Computed values

crystal & symmetry & system & functional & remark & result \\
\hline
GeSi₃ & P4̄m2, #115 & interstitial P atom, ordered alloy & DFT-r2SCAN & - & distance from the P atom to its nearest neighbour, Si (charge +1) 2.22 Å; distance from the P atom to its nearest neighbour, Si (charge 0) 2.17 Å; distance from the P atom to its nearest neighbour, Si (charge -1) 2.15 Å \\
isolated system of one neutral boron atom and one neutral tin atom & - & lowest-energy state found, with respect to the isolated atoms & scalar-relativistic r²SCAN & not checked against measurements & interaction energy (1.5 Å apart) 3.713 eV; interaction energy (1.6 Å apart) 1.339 eV; interaction energy (1.8 Å apart) -1.491 eV; interaction energy (2 Å apart) -2.727 eV \\
Si(100)-(2×1) with one OH and one H on each dimer (OH all on the same side of the row) and adsorbed SO₂ & - & coverage 0.85 per nm², reacted: 2 of its O on 1 Si, inserted into a surface bond, and in the surface 1 Si-Si bond opened & ωB97M-V//r²SCAN+rVV10 & not checked against measurements; other products may be lower & reactive adsorption energy from the gas (negative if exothermic) -2.06 eV \\
the gas-phase reaction CH3NHCH2CH2N(CH3)CH3 → CH3NHCHCH2 + HN(CH3)2 & - & - & rev-vdW-DF2//PBE0-D3(BJ) & the same calculation in ωB97M-V missed its lab check on main-group barriers & activation enthalpy at 298 K (one step) 236.7 kJ/mol \\